{"formula": "triclinic CdHg4SeS4", "sg": "P1, #1", "xc": "PET-OMAD-S (machine-learned potential)", "enthalpy of formation [eV per atom]": -0.27}
{"formula": "tetragonal copper indium diselenide", "sg": "I-42m, #121", "experiment": "CuInSe2 (I-42d): formation enthalpy = -200 kJ/mol", "xc": "HSE06", "enthalpy of formation [eV per atom]": -0.52}
{"formula": "rhombohedral VMo4", "sg": "R-3m, #166", "xc": "PBEsol", "enthalpy of formation [eV per atom]": -0.09}
{"formula": "monoclinic AuAg6In2", "sg": "C2/m, #12", "xc": "PBEsol", "enthalpy of formation [eV per atom]": -0.09}
{"formula": "tetragonal Ba2Pb2HfZr3O12", "sg": "P-4m2, #115", "xc": "r2SCAN", "enthalpy of formation [eV per atom]": -3.14}
{"formula": "Sr3Pd2Ge4", "sg": "C2/m", "xc": "r2SCAN", "enthalpy of formation [eV per atom]": -0.76}
{"formula": "tetragonal La5PtZn4", "sg": "P4/mmm, #123", "xc": "r2SCAN+SOC", "remark": "doubtful: it includes the strain energy of another functional's geometry", "enthalpy of formation [eV per atom]": -0.49}
{"formula": "trigonal HgZn2S2Te", "sg": "P3m1, #156", "xc": "LDA", "enthalpy of formation [eV per atom]": -0.47}
{"formula": "V4AuAsN2", "sg": "P-6m2", "xc": "WC", "remark": "doubtful: it includes the strain energy of another functional's geometry", "enthalpy of formation [eV per atom]": -0.91}
{"formula": "tetragonal Ca3Mg4Sc", "sg": "P4/mmm, #123", "xc": "r2SCAN", "enthalpy of formation [eV per atom]": -0.06}
{"formula": "monoclinic HgGa2S2Se2", "sg": "C2, #5", "xc": "HSE06", "enthalpy of formation [eV per atom]": -0.65}
{"formula": "rhombohedral CdZn3Se3Te", "sg": "R3m, #160", "xc": "PBEsol", "enthalpy of formation [eV per atom]": -0.55}
{"formula": "monoclinic Pb5STe4", "sg": "C2/m, #12", "xc": "LDA", "remark": "doubtful: it includes the strain energy of another functional's geometry", "enthalpy of formation [eV per atom]": -0.39}
{"formula": "hexagonal Y2MnGa3", "sg": "P6_3/mmc, #194", "xc": "PET-OMat-S (machine-learned potential)", "enthalpy of formation [eV per atom]": -0.50}
{"formula": "monoclinic Cs8Ag3AuBi4", "sg": "C2/m, #12", "xc": "PBEsol", "enthalpy of formation [eV per atom]": -0.35}
{"formula": "rhombohedral Pd3AuBi2Sb6", "sg": "R-3, #148", "xc": "PBEsol", "enthalpy of formation [eV per atom]": -0.26}